Calculated properties

Formula	Symmetry	System	Theory	Remark	Log10 of the vacancies per host atom needed to trap half of the O (100 °C)	Log10 of the vacancies per host atom needed to trap half of the O (400 °C)	Log10 of the vacancies per host atom needed to trap half of the O (800 °C)
Ag	Fm$\bar{3}$m	one oxygen atom captured by a single vacancy	PBEsol on rescaled r²SCAN geometries	not checked against measurements	-10.3	-6.3	-4.5
Pd$_{2}$Si	P$\bar{6}$2m	oxygen trapped by the silicon vacancy, minimum-energy site among the crystallographically distinct Si positions	r²SCAN+rVV10 on rescaled r²SCAN geometries	not checked against measurements	-10.2	-5.8	-3.7
TiSi$_{2}$	Cmcm	oxygen trapped by the silicon vacancy, minimum-energy site among the crystallographically distinct Si positions	r²SCAN+rVV10 on rescaled r²SCAN geometries	not checked against measurements	-17.3	-9.9	-6.5
Ti$_{2}$N	P4$_{2}$/mnm	oxygen trapped by the titanium vacancy	r²SCAN+rVV10 on rescaled r²SCAN geometries	not checked against measurements	-6.1	-3.6	-2.4
Al$_{2}$Cu	I4/mcm	oxygen trapped by the copper vacancy	PBEsol on rescaled r²SCAN geometries	not checked against measurements	-2.6	-1.9	-1.6
W	Pm$\bar{3}$n	one oxygen atom captured by a single vacancy, minimum-energy site among the crystallographically distinct W positions	RPBE on rescaled r²SCAN geometries	not checked against measurements	-23.4	-13.2	-8.5
Ru2Al3	I4/mmm	O trapped at a vacancy of Ru	r2SCAN meta-GGA	not checked against measurements	-36.4	-20.2	-12.7
Pt	Fm$\bar{3}$m	one oxygen atom captured by a single vacancy	RPBE on rescaled r²SCAN geometries	not checked against measurements; run without spin, though r2SCAN would give the crystal moments	-13.9	-8.0	-5.3
RuSi	Pm$\bar{3}$m	oxygen trapped by the ruthenium vacancy	PBEsol on rescaled r²SCAN geometries	not checked against measurements	-35.3	-19.9	-12.7
Ni$_{3}$Si	Pm$\bar{3}$m	oxygen trapped by the silicon vacancy	r2SCAN meta-GGA	not checked against measurements	-20.7	-12.0	-7.9
Mo$_{3}$Si	Pm$\bar{3}$n	oxygen trapped by the silicon vacancy	PBEsol on rescaled r²SCAN geometries	not checked against measurements	-30.9	-17.5	-11.2
AlTi	P4/mmm	oxygen trapped by the titanium vacancy	RPBE on rescaled r²SCAN geometries	not checked against measurements; run without spin, though r2SCAN would give the crystal moments	-7.0	-4.3	-3.0
AlRh	Pm$\bar{3}$m	oxygen trapped by the aluminum vacancy	r2SCAN meta-GGA	not checked against measurements	-3.8	-2.6	-2.1
AlTi$_{2}$C	P6$_{3}$/mmc	oxygen trapped by the titanium vacancy	r²SCAN+rVV10 on rescaled r²SCAN geometries	not checked against measurements; the lone vacancy reconstructs, with one Al atom moved from its own site to a site of Ti	-9.7	-5.7	-3.8
TaN	P$\bar{6}$2m	oxygen trapped by the nitrogen vacancy	PBEsol on rescaled r²SCAN geometries	not checked against measurements	-26.7	-15.1	-9.7
ScAl$_{3}$	Pm$\bar{3}$m	oxygen trapped by the aluminum vacancy	PBEsol on rescaled r²SCAN geometries	not checked against measurements	-7.1	-4.2	-2.9